Calculated properties

a-GaZnO (Ga:Zn = 5:1), Ga atom (neighbours O at 1.79, 1.79, 1.88 and 1.95 Å; nearest metal Ga at 2.62 Å; 2.44 Å from the defect) at an O vacancy (charge +2; the missing O was bonded to 2 Ga and 1 Zn; nearest metals Zn at 2.1 Å, Ga at 2.4 Å, Ga at 2.6 Å, Ga at 2.9 Å and Ga at 3.2 Å)
functional: r²SCAN
remark: not checked against measurements; a learned potential made the glass; without the cell's charged background, about 0.2 eV higher per unit of positive charge; with the core hole its sign may differ
initial-state Ga 1s core-level shift (CLS) from the mean Ga binding energy in the defect-free film: 0.58 eV
initial-state contribution to the Ga 1s binding energy shift, referenced to the same atom with no defect present: 0.71 eV

a-InGaO (In:Ga = 1:5), Ga atom (bonded to 5 O; 3.87 Å from the defect) at interstitial H (charge +1; as a hydroxyl; nearest metals Ga at 2.4 Å, Ga at 2.5 Å, Ga at 2.9 Å, In at 3.0 Å and Ga at 3.1 Å)
functional: r²SCAN
remark: not checked against measurements; a learned potential made the glass; includes a lasting rearrangement of the glass; without the cell's charged background, about 0.2 eV higher per unit of positive charge; with the core hole its sign may differ
initial-state Ga 1s core-level shift (CLS) from the mean Ga binding energy in the defect-free film: 0.15 eV
initial-state contribution to the Ga 1s binding energy shift, referenced to the same atom with no defect present: 0.01 eV

amorphous indium gallium zinc oxide with an atomic ratio of In:Ga:Zn = 1:3:6, Ga atom (bonded to 4 O; to 5 O without the defect; 3.35 Å from the defect) at interstitial H (charge -1; as H on metal; nearest metals Zn at 1.7 Å, Zn at 1.7 Å, Ga at 2.9 Å, Zn at 3.1 Å and Ga at 3.4 Å)
functional: r²SCAN
remark: not checked against measurements; a learned potential made the glass; usually not the lowest form at this charge; without the cell's charged background, about 0.2 eV higher per unit of positive charge; with the core hole its sign may differ
initial-state Ga 1s core-level shift (CLS) from the mean Ga binding energy in the defect-free film: -0.35 eV
initial-state contribution to the Ga 1s binding energy shift, referenced to the same atom with no defect present: 0.10 eV

glassy Ga2O3, Ga atom (neighbours O at 1.84, 1.89, 1.91, 1.94 and 2.12 Å; nearest metal Ga at 2.84 Å; 1.95 Å from the defect) at an O vacancy (charge +2; the missing O was bonded to 3 Ga; nearest metals Ga at 1.9 Å, Ga at 1.9 Å, Ga at 2.0 Å, Ga at 3.1 Å and Ga at 3.2 Å)
functional: r²SCAN
remark: not checked against measurements; a learned potential made the glass; without the cell's charged background, about 0.2 eV higher per unit of positive charge; with the core hole its sign may differ
initial-state Ga 1s core-level shift (CLS) from the mean Ga binding energy in the defect-free film: 0.35 eV
initial-state contribution to the Ga 1s binding energy shift, referenced to the same atom with no defect present: 0.51 eV

a-GaZnO (Ga:Zn = 2:1), Ga atom (bonded to 4 O; 3.73 Å from the defect) at an O vacancy (charge +2; the missing O was bonded to 2 Ga and 1 Zn; nearest metals Ga at 1.8 Å, Zn at 2.3 Å, Ga at 2.4 Å, Ga at 3.1 Å and Ga at 3.1 Å)
functional: r²SCAN
remark: not checked against measurements; a learned potential made the glass; without the cell's charged background, about 0.2 eV higher per unit of positive charge; with the core hole its sign may differ
initial-state Ga 1s core-level shift (CLS) from the mean Ga binding energy in the defect-free film: -0.26 eV
initial-state contribution to the Ga 1s binding energy shift, referenced to the same atom with no defect present: 0.25 eV

a-InGaO (In:Ga = 1:2), Ga atom (bonded to 4 O; 3.09 Å from the defect) at interstitial H (charge +1; as a hydroxyl; nearest metals Ga at 2.4 Å, In at 2.6 Å, Ga at 3.1 Å, Ga at 3.2 Å and In at 3.2 Å)
functional: r²SCAN
remark: not checked against measurements; a learned potential made the glass; includes a lasting rearrangement of the glass; without the cell's charged background, about 0.2 eV higher per unit of positive charge; with the core hole its sign may differ
initial-state Ga 1s core-level shift (CLS) from the mean Ga binding energy in the defect-free film: -0.09 eV
initial-state contribution to the Ga 1s binding energy shift, referenced to the same atom with no defect present: 0.09 eV